First-principles data

CuAuIn2 in P4/mmm, external pressure of 10 GPa by DFT (r2SCAN) => min. optical phonon freq. at Γ (imag. as negative) 72.99 cm^-1
MgTiFe4 in F-43m by hybrid DFT (HSE06) (remark: doubtful: it includes the strain energy of another functional's geometry) => E_form 0.03 eV/atom
Mg2SiO4 in P-3m1, +3% biaxial strain parallel to (0001) by hybrid DFT (HSE06) => calculated smallest valence-to-conduction band gap at the same k-point 6.332 eV; vs experiment: unstrained Mg2SiO4 (forsterite, Pnma): optical gap 7.5 eV (single crystal, onset of absorption, possibly excitonic, band gap may be higher, optical transmission)
Ti3MoCN3 in R3m by DFT-PBEsol (remark: without LO-TO splitting) => top zone-centre optical mode 685 cm^-1
ordered Sn0.2Si0.8C in I-4 by GLLB-SC => calculated smallest valence-to-conduction band gap at the same k-point 3.354 eV
LaMnAsO6 in P312, on the lattice of LaMnSbO6 by DFT-PBEsol => net spin moment 0.33 μ_B/atom
TiWIrAl3 in Amm2 by r2SCAN+SOC (remark: doubtful: it includes the strain energy of another functional's geometry) => E_form -0.48 eV/atom
CdB2O4 in Cccm by DFT-PBEsol => bulk elastic modulus 130 GPa